Calculations on the CHCHCHCCHCH* + O* → CHCHCCHCCH* + OH* step on the (100) surface of Rh with harmonic transition-state theory on rev-vdW-DF2 (remark: this method missed its lab check on barriers) yield a log10 of the forward rate constant in s⁻¹ (200 °C, per site at unit coverages) of -2.7, a log10 of the forward rate constant in s⁻¹ (300 °C, per site at unit coverages) of 0.0, a log10 of the forward rate constant in s⁻¹ (400 °C, per site at unit coverages) of 1.9 and a log10 of the backward rate constant in s⁻¹ (300 °C, per site at unit coverages) of -2.7. With DFT-r2SCAN, we obtain for Be on Al's site at the Al core of the 30° Shockley partial in AlSb (space group F-43m) (Burgers vector 1/6⟨112⟩, line along ⟨110⟩, glide plane (111), core structure: glide set, with its core atoms paired along the line, one defect per 17.5 Å of line) a distance from Be to its nearest atom (in the bulk, charge -1) of 2.50 Å and a Löwdin charge of Be (in the bulk, charge -1) of 1.30 e. Calculations on Sc on Si's site next to vanadium (V, which isn't a vacancy) on Si's site in 4H-SiC (space group P63mc) (on the quasi-cubic site of Si and the quasi-cubic site of Si, net spin 1 μB at charge +1 and 0 μB at charge 0, in a metastable form at charge 0) with DFT-HSE06 yield a transition level above valence band (+1/0) of 0.09 eV and a transition level below conduction band (+1/0) of 3.05 eV. With RPBE//r2SCAN+rVV10, we obtain for the etch reaction AlF3(s) + 2 CH3COOH(g) → AlF(CH3COO)2(g) + 2 HF(g) of bulk AlF3 (space group R-3c) (remark: only r2SCAN+rVV10 has a lab check's verdict) an overall reaction energy per atom removed of 1.73 eV. Calculations on cadmium diffusion via vacancies in Sc-Al compound ScAl (space group Pm-3m, cubic) (on Sc's site, paired with a vacancy of Sc) with PBEsol on r2SCAN geometries (remark: not checked against measurements; the whole cell distorts, so it may depend on the cell's size; an upper bound; activation energies built on it missed their lab check) yield a migration barrier (in all three dimensions) of 1.56 eV and a top of the highest hop in which the guest moves (above the lowest guest-vacancy pair) of 1.06 eV. With DFT-PBEsol, we obtain for a single Ru adatom at a B step (with a triangular microfacet), with Ni in every third site of its edge, of Ru(0001) (remark: the same calculation in r2SCAN+rVV10 missed its lab check on barriers; functionals disagree on its spin; the added element's arrangement is assumed) a barrier for descending the step by a hop, from its upper edge of 0.678 eV and a Ehrlich-Schwoebel barrier by a hop (descent saddle less terrace saddle) of 0.231 eV. Calculations on P42/nmc tetragonal ZrO2:(La,H), La on 6.25% of cation sites, H on 3.12% of anion sites (stress-free, one quasi-random Zr30La2O62H2 cell) with HSE06 on r2SCAN+rVV10 geometries (remark: not checked against measurements) yield a highest filled level relative to the polar Pca21 phase's (aligned at the anions) of 0.24 eV and a lowest empty level relative to the polar Pca21 phase's (aligned at the anions) of 0.14 eV. With DFT-HSE06, we obtain for a scandium atom occupying an aluminum lattice site in Al7BN8 (space group Cm, monoclinic) (an ordered alloy, on the 4b site with 4 N neighbours at a mean 1.90 Å) a distance from the Sc atom to its nearest neighbour, N (charge -2) of 2.07 Å and a displacement of the Sc atom from the lattice site (charge -2) of 0.19 Å. Calculations on an ordered monolayer of the thiol C6HF5S (R-SH → RS* + ½ H2, R = pentafluorophenyl) on clean RuAl(110) with BEEF-vdW on rev-vdW-DF2 geometries (remark: not checked against measurements; r2SCAN+rVV10's magnetism here may be an artefact; a small difference, which magnifies errors; at one density or more, a packing with broken molecules is lower, so the layer may not last) yield a reaction energy per added molecule (on going from 2.66 to 3.19 per nm², negative if favourable) of -1.6 eV and a reaction energy per added molecule (on going from 3.19 to 3.99 per nm², negative if favourable) of -1.5 eV. Calculations on ring fragment cyclo[CH2CH2CH2CH2CH] adsorbed on the Si-terminated Mo5Si3(110) facet with optB88-vdW//rev-vdW-DF2 (remark: the same calculation in rev-vdW-DF2 missed its lab check) yield a formation energy (against CH4(g) and H2(g)) of 3.27 eV. With DFT-r2SCAN, we obtain for vacancy-assisted diffusion of substitutional tungsten on tantalum sites in theta-TaN (space group P-6m2, hexagonal) (path: the lowest for long-range travel along one line) (remark: a rival form or path lies close; not checked against measurements) a migration volume (positive if pressure raises the barrier) of 3.2 Å³, a slope of the migration barrier with tensile biaxial strain in the (001) plane of -118 meV/%, a slope of the migration barrier with tensile strain under uniaxial stress along [100] (minimum over orientations) of -106 meV/% and a slope of the migration barrier with tensile strain under uniaxial stress along [100] (maximum over orientations) of 70 meV/%. Calculations on AlAs (space group F-43m) (under a constant hydrostatic tension of 2 GPa, in tension along [100], other stresses relaxed, stress and strain counted from the hydrostatic state) with DFT-r2SCAN yield a transverse strain (along [010], at 30% tensile strain) of -4.0 %, a transverse strain (along [010], at 32.5% tensile strain) of -4.0 %, a transverse strain (along [010], at 35% tensile strain) of -4.4 %, a transverse strain (along [010], at 37.5% tensile strain) of -4.7 % and a transverse strain (along [010], at 40% tensile strain) of -5.6 %. Calculations on a single Cl adatom on bare Si(100), with buckled dimers (p(2×2)) with HSE06//r2SCAN+rVV10 (remark: the same calculation in r2SCAN+rVV10 missed its lab check on barriers) yield a hopping diffusion barrier in the easiest direction of 1.321 eV and a hopping diffusion barrier in the second easiest direction of 1.672 eV. Calculations on a C atom (in C4H12N2Sn; bonded to 3 H and N; C-N 1.44 Å; one of 2 alike) of reacted Sn(NMe2)4 (split into C4H12N2Sn (on Al and N), C2H6N (on Al and N) and C2H6N (on Al)) on bare AlN(10-10) (coverage 0.59 per nm²) with PBEsol ΔSCF on r2SCAN+rVV10 geometries (remark: not checked against measurements; other products may be lower) yield a core-level C 1s binding-energy shift (relative to C bonded to 3 H and N in gaseous Sn(NMe2)4) of -1.25 eV. Calculations on N on Si's site near the interface of pseudomorphic Si0.75Ge0.25 on Si(001) (7.9 Å into the Si0.75Ge0.25 from interface 1, at a site bonded to 1 Ge + 3 Si) with TASK (remark: one site in one model; the same calculation in HSE06 missed its lab check) yield a transition level above valence band of Si0.75Ge0.25 (0/-1) of 0.48 eV. With r2SCAN with HSE06 band edges, we obtain for a cadmium atom occupying an yttrium lattice site in rhombohedral YOF (space group R-3m, rhombohedral) (remark: a charge may not be stable; such peaks were too low in GaN; this method missed its lab check on levels) an emission peak if radiative (electron capture at charge 0) of 4.27 eV. With rev-vdW-DF2 on r2SCAN+rVV10 geometries, we obtain for one Ne atom in La2Si2O7 in the amorphous state (at one cell's bottleneck, in a ring of 3 La, 2 Si and 5 O atoms, centred 1.39 Å from the nearest atom of the undisturbed glass, closest contact Ne to O 2.40 Å) (remark: not checked against measurements; a learned potential made the glass; bonds of the glass change; the energy may include a settling of the glass; the top is approximate, as no saddle converged) a barrier to permeation (highest point of the easiest path through the glass, relative to the free gas) of 1.69 eV and a barrier to diffusion (highest point of the easiest path through the glass, relative to the lowest site) of 1.50 eV. With rev-vdW-DF2, we obtain for the band of the bend of OH bonded to Si (mixed with the rock of NH2 bonded to Si; antisymmetric Si-N stretch of NH bonded to two Si; the 3rd highest in wavenumber of 3 such; one mode per cell) on a-Si2N2O surface (1.7 NH2 nm⁻², 3.4 OH nm⁻², 3.4 NH nm⁻²) (1.2 nm² cell) (remark: such values missed their lab check in r2SCAN+rVV10; one small patch, and a learned potential made the glass) a harmonic wavenumber of 831 cm-1. Calculations on substitutional bismuth neighboring substitutional sulfur in Ge (at the measured lattice, charge +1) with DFT-r2SCAN (remark: such values missed their lab check; one k-point can split like atoms by about 0.3 eV) yield an initial-state Ge 2p binding-energy shift from the perfect crystal (mean over 3 atoms 2.7 Å from the defect's centre) of 0.82 eV, an initial-state Ge 2p binding-energy shift from the perfect crystal (mean over 3 atoms 3.9 Å from the defect's centre) of 0.08 eV, an initial-state Ge 2p binding-energy shift from the perfect crystal (mean over 5 atoms 4.0 Å from the defect's centre) of 0.33 eV, an initial-state Ge 2p binding-energy shift from the perfect crystal (mean over 3 atoms 4.4 Å from the defect's centre) of 0.16 eV and an initial-state Ge 2p binding-energy shift from the perfect crystal (mean over 3 atoms 5.0 Å from the defect's centre) of 0.18 eV. With HSE06-D3(BJ)//r2SCAN+rVV10, we obtain for the reaction Zr* + 4 F* + HBr(g) → Zr vacancy + ZrF3Br(g) + HF(g) at a top Zr atom (originally bonded to 6 F) on amorphous ZrF4 (1.39 nm² cell) (remark: r2SCAN+rVV10 missed its lab check on which materials etch; one site of one small amorphous model) an overall reaction energy per atom removed of 2.85 eV. Calculations on wurtzite-structure GaN with 33.3% of its cation sites occupied by Gd ((0001) film at -2% biaxial strain, one quasi-random Ga32Gd16N48 cell, uniform polarization reversal through the layered hexagonal structure) with DFT-PBEsol (remark: the same calculation in r2SCAN+rVV10 missed its lab check; real films switch at far lower fields) yield an intrinsic coercive field from the path's steepest slope (forward) of 36.1 MV/cm and an intrinsic coercive field from the path's steepest slope (backward) of 35.7 MV/cm. Calculations on an In atom (bonded to 6 O; 3.56 Å from the defect) at an O vacancy (charge +2; the missing O was bonded to 4 Zn; nearest metals Zn at 2.0 Å, Zn at 2.1 Å, Zn at 2.3 Å, Zn at 2.5 Å and Zn at 3.5 Å) in amorphous In-Zn oxide (In:Zn = 1:2) with DFT-r2SCAN (remark: not checked against measurements; a learned potential made the glass; includes a lasting rearrangement of the glass; without the cell's charged background, about 0.2 eV higher per unit of positive charge; with the core hole its sign may differ) yield an initial-state In 1s binding-energy shift (relative to its element's mean in the defect-free film) of -0.02 eV and an initial-state In 1s binding-energy shift (relative to the same atom without the defect) of -0.07 eV. With DFT-HSE06, we obtain for a bismuth atom occupying a titanium lattice site in anatase (TiO2) (charge 0, spin 1/2, about D2d symmetry, nucleus: Bi with 6 O at 2.11 to 2.18 Å, part of the defect and with the most spin) (remark: this charge is never the stable one) a net spin on the atom (in its Voronoi cell) of 0.224 electrons, a net s spin on the atom (in its PAW sphere) of 0.257 electrons, a net p spin on the atom (in its PAW sphere) of -0.025 electrons and a net d spin on the atom (in its PAW sphere) of -0.002 electrons. Calculations on a Zn atom (bonded to 4 O; 3.15 Å from the defect) at interstitial H (charge -1; as a hydroxyl; nearest metals Ga at 2.5 Å, Zn at 2.6 Å, Zn at 2.8 Å, Zn at 2.8 Å and Ga at 3.1 Å) in amorphous ternary oxide containing gallium and zinc in a mole ratio of 1 to 1 with LAK on r2SCAN geometries (remark: such values missed their lab check; a learned potential made the glass; metals trap two of the electrons; includes a lasting rearrangement of the glass) yield a quadrupole coupling C_Q of ⁶⁷Zn of 29.7 MHz. Calculations on the band of the O-H stretch of hydrogen-bonded OH bonded to Si (mixed with the O-H stretch of hydrogen-bonded OH bonded to Hf and Si; one mode per cell) at the reacting site after the step O-HfI3* + H2O → O-HfI2(OH)* + HI (earlier: HfI4 binds at O-H and loses I as HI) on α-cristobalite SiO2(101) with a single-silanol density of 4.9 nm⁻² (1.6 nm² cell) with r2SCAN+rVV10 (remark: the product may have lower forms) yield a mean length of the stretching bonds of 0.976 Å, a Cartesian force constant between the bond's two atoms (along the bond) of 42.3 eV/Å², a share of the named motion in the band of 72 % and a hydrogen-bond length from H to O of 1.81 Å. Calculations on an O atom (bonded to 3 Ga; 2.57 Å from the defect) at an O vacancy (charge 0; the missing O was bonded to 3 Ga; nearest metals Ga at 2.1 Å, Ga at 2.1 Å, Ga at 2.3 Å, Ga at 3.0 Å and Ga at 3.2 Å) in amorphous Ga2O3 with LAK on r2SCAN geometries (remark: such values missed their lab check; a learned potential made the glass) yield a quadrupole coupling C_Q of ¹⁷O of 6.71 MHz. Calculations on a silicon-on-hafnium antisite neighboring a titanium atom occupying a hafnium lattice site in zircon-type HfSiO4 (charge +1, spin 1/2, about C1 symmetry, nucleus: Hf with 8 O at 2.07 to 2.48 Å, 2.16 Å from the atom with the most spin) with r2SCAN on HSE06 geometries yield a net spin on the atom (in its Voronoi cell) of -0.011 electrons. With r2SCAN+rVV10, we obtain for the band of the wag of SH2 bonded to Zn (mixed with the rock of SH2 bonded to Zn; the lower in wavenumber of 2 such; 2 modes per cell) at the reacting site before the step S-H* + HfCl4 → S-HfCl3* + HCl on H2S/zb-ZnS(110) (one molecule per top-layer Zn, 1/3 dissociated into SH and H) (1.2 nm² cell) a harmonic wavenumber (intensity-weighted mean) of 512 cm-1 and a harmonic wavenumber with D in place of H of 373 cm-1. With DD-r2SCAN, we obtain for F on O's site next to S on O's site in monoclinic HfO2 (space group P21/c) (in its lowest form at each charge) (remark: not checked against measurements) a lowest principal value of the elastic dipole (positive if it expands the crystal) (charge +1, Fermi level at the valence band top) of -3.0 eV, a middle principal value of the elastic dipole (positive if it expands the crystal) (charge +1, Fermi level at the valence band top) of 9.0 eV and a highest principal value of the elastic dipole (positive if it expands the crystal) (charge +1, Fermi level at the valence band top) of 20.2 eV. Calculations on a surface Ta atom (bonded to H and 10 Ta, and to F of the adsorbate; level with the adsorbate-free surface's top heavy atom) beside reacted HF (split into F (on Ta) and H (on Ta)) on clean Ta(110) surface (coverage 0.81 per nm²) with r2SCAN ΔSCF on r2SCAN+rVV10 geometries (remark: its lab check passed, but had no case like this; other products may be lower) yield a core-level Ta 4f7/2 binding energy (from the Fermi level, calibrated to one measured line) of 22.23 eV, a core-level Ta 4f7/2 binding-energy shift (relative to the substrate's own line) of 0.66 eV, an initial-state part of the Ta 4f7/2 shift (relative to the substrate's own line) of 0.77 eV and a final-state (screening) part of the Ta 4f7/2 shift (relative to the substrate's own line) of -0.11 eV. Calculations on a cadmium atom occupying a germanium lattice site in tetragonal GeO2 (in its lowest form at each charge) with DFT-r2SCAN (remark: not checked against measurements) yield a relaxation volume (charge 0) of 10.4 Å³. With r2SCAN with HSE06 band edges, we obtain for Ru on Al's site in luzonite Ga3AlAs4 (space group P-43m) (an ordered alloy) a zero phonon line (electron capture at charge +1) of 0.84 eV.